- Sc2Mo3O12 (R-3c): PBE0 E<sub>g</sub> (PBE0) 5.88 eV
- corundum-type Mg<sub>4</sub>Ta<sub>2</sub>O<sub>9</sub>: PBE0 E<sub>g</sub> (PBE0) 6.74 eV
- GdBi<sub>5</sub>Ge<sub>6</sub>Te<sub>15</sub> (P31m): PBE0 E<sub>g</sub> (PBE0) 1.77 eV
- YHfTaO<sub>6</sub> (P2<sub>1</sub>2<sub>1</sub>2<sub>1</sub>): PBE0 E<sub>g</sub> (PBE0) 6.58 eV